Simulation summary

wurtzite GaN with charge-compensating vacancies on 4.17% of cation sites and 4.17% of N sites, stress-free, Ga46N46 cell, uniform polarization reversal through the layered hexagonal structure
functional: DFT (PBEsol)
half of the polarisation reversal 2P_s along the c-axis: 121.4 μC/cm2

clean Si₀.₇₅Ge₀.₂₅(001)-(2×1), reaction BH3(g) → BH2* + H* (dissociative adsorption) at the two atoms of one dimer (bare Si and bare Si), 2.41 nm² cell
functional: HSE06-D3(BJ)//r2SCAN+rVV10
remark: not checked against measurements; one random arrangement of the alloy
energy of adsorption before reaction, with negative values for bound states: -2.12 eV
ΔE_rxn from the separated reactants to the product: -2.03 eV

amorphous Al2O3 with 7.2 OH per nm², reaction O-[C4H12NSi]* + MoCp2H2 → O-MoH(C5H5)2* + [C4H12NSi]H (MoCp2H2 = bis(cyclopentadienyl)dihydridomolybdenum) at a full inhibitor layer of bis(dimethylamino)dimethylsilane (bound by SiMe2(NMe2)2 + H* → SiC4H12N* + C2H7N; 1.8 per nm²), 1.11 nm² cell
functional: HSE06-D3(BJ)//r2SCAN+rVV10
remark: not checked against measurements; one patch of a glass that a learned potential made; the separated products may be too high; the slab has a lower form
overall energy change of reaction from isolated reactants to isolated products: 2.14 eV

gas-phase dissociative electron attachment e⁻ + SnMe2(OMe) → SnMe(OMe) + CH3⁻
functional: CCSD(T)//ωB97X-D3(BJ)
remark: not checked against measurements
thermochemical threshold at 0 K: 1.15 eV

substitutionally doped 2H-WS₂ (P63/mmc, Nb on W, site fraction 12.5%, N_Nb = 2.3×10²¹ cm⁻³), bulk layered crystal, periodic array of neutral dopants, at the undoped r2SCAN+rVV10 lattice, no spin-orbit coupling
functional: HSE06 on r2SCAN+rVV10 geometries
remark: this method missed its lab check
c-axis optical effective mass of the pure host with the Fermi level rigidly shifted to give the same hole density: 1.11 m_0
m*_opt ⊥ c (rigid-band model of the undoped host at the same hole density): 0.677 m_0

gaseous MgH2⁺, doublet, in loosely held pieces, cation of: magnesium dihydride
functional: ωB97X-D3(BJ)
shortest d(Mg–H): 2.485 Å
θ_H-Mg-H: 17 °

the reaction CHNH* → CH* + NH* on Ru(10-11)
functional: rev-vdW-DF2
remark: not checked against measurements
energy of reaction with all species adsorbed separately: -1.14 eV

monoclinic HfO2(001) on amorphous SiO2, O atom (bonded to 4 Hf at 2.07 to 2.30 Å; 2.1 Å from the defect's centre; 5.2 Å into the monoclinic HfO2 from the interface) at interstitial H (charge -1; 4.5 Å into the monoclinic HfO2 from the interface) in a stack
functional: HSE06 ΔSCF
remark: atoms' shifts narrowly missed their lab check; one small model of the interface
O 1s binding energy shift with respect to the average peak position within the monoclinic HfO₂ without the defect: -0.30 eV

Co_5/β-Si₃N₄(0001) (bare surface), unreacted with the surface
functional: rev-vdW-DF2
remark: the same calculation in r2SCAN+rVV10 missed its lab check; an atom lies within the surface; the surface is metastable, as it has a lower form
energy of the heaped or upright form less the flat-lying form: 0.29 eV

o-ZrO₂ (Pca2₁, polar) with 3.12% of O sites vacant and uncompensated, stress-free, Zr32O62 cell
functional: HSE06 hybrid DFT
remark: not checked against measurements
average low-frequency dielectric constant at constant strain: 24.7
average high-frequency dielectric constant ε_∞: 5.06
static dielectric constant along the long a axis at fixed strain: 21.2
ε_b at fixed strain (static): 26.4
low-frequency dielectric constant along [001], the polar axis, at constant strain: 26.3

underdense amorphous InGaZnO₄ of density 4.75 g/cm³, Zn atom (bonded to 4 O; 3.82 Å from the defect) at an O vacancy (charge +2; the missing O was bonded to 2 In, 1 Ga and 1 Zn; nearest metals Ga at 2.1 Å, In at 2.2 Å, In at 2.7 Å, Zn at 2.9 Å and Ga at 3.1 Å)
functional: LAK on r2SCAN geometries
remark: such values missed their lab check; a learned potential made the glass; includes a lasting rearrangement of the glass; the sign means little, as η is near 1
⁶⁷Zn quadrupole coupling constant (C_Q): 30.3 MHz

gaseous OsH2, name: osmium dihydride
functional: ωB97M-V//ωB97X-D3(BJ)
spin multiplicity of the ground state: 3

an isolated pair of neutral Cu and I atoms, lowest electronic state found, head-on collision, by centre-of-mass energy
functional: scalar-relativistic ωB97M-V
remark: not checked against measurements
closest-approach distance at 1 eV: 1.793 Å
closest-approach distance at 3 eV: 1.716 Å
closest-approach distance at 10 eV: 1.558 Å
closest-approach distance at 30 eV: 1.350 Å
closest-approach distance at 100 eV: 1.096 Å
closest-approach distance at 300 eV: 0.875 Å

gas-phase reaction MgCl(SMe) → MgCl + SMe
functional: PBE0-D3(BJ)
d(Mg-S) to the leaving ligand in the reactant: 2.275 Å
Wiberg-Mayer bond order to the leaving group (total): 0.51
reciprocal of the compliance constant of the bond that breaks: 170 N/m
QTAIM charge of the leaving ligand in the reactant: -0.78 e
D_e to unrelaxed fragments: 306 kJ mol⁻¹

rupture of the Si–N linkage of SiF₃–N(SiH₃)₂ (a molecular model of silicon nitride) by HF and H₃O⁺ acting together in water, 3 further explicit waters, etchant at 1 mol/L, its parts already together, associative path
functional: ωB97M-V/C-PCM//B3LYP-D4
remark: this method missed its lab check
Gibbs free energy change from the separated reactants to the product complex at 25 °C: -33.5 kJ mol⁻¹

Pd₄Ca₄Si₃ (space group C2/c, No. 15), r2SCAN structure, axes b < c < a
functional: DFT (PBEsol)
mean Fermi velocity v_F: 3.92 ×10⁵ m/s